First-principles data

| formula | symmetry | system | theory | remark | average volume per atom [Å^3/atom] |
|---|---|---|---|---|---|
| Ag4WO5 | I4/m | - | GAM | - | 16 |
| D03 Fe3Al | - | uniaxial strain ∥ [110]: +0.75% | r²SCAN | doubtful: the cells may differ in a second way, such as a distortion that only some of them made, so their differences needn't come from the stated change | 12 |
| CaScSb2 | I4/mmm | biaxially strained by +1.2% in the (001) plane | r²SCAN | - | 29 |
| Ac2CrAlO6 | P4/mmm | - | r²SCAN+rVV10 | not the ground state | 12 |
| ordered Cd0.75Mg0.25S0.5Te0.5 | Pmm2 | biaxially strained by +0.8% in the (100) plane | PET-OMat-S+D3(BJ) (machine-learned potential) | - | 29 |
| Co2FeNi3 | P4/mmm | - | DFT-LDA | - | 10 |
| MgHfPtZn | P42/mmc | +2.4% biaxial strain in the (001) plane | r²SCAN | - | 17 |
| CsK2Au3Sb2 | R-3m | - | WC | - | 31 |
| Ir7Al3 | C2/m | -2% biaxial strain in the (010) plane | PET-OMat-S (machine-learned potential) | - | 14 |
| MnNi2As | P4/mmm | - | GGA-PBEsol | - | 12 |
| Nb2AgO6 | P-1 | - | GGA-PBEsol | - | 13 |
| K3TaSeTe3 | R3m | - | GGA-PBEsol | - | 36 |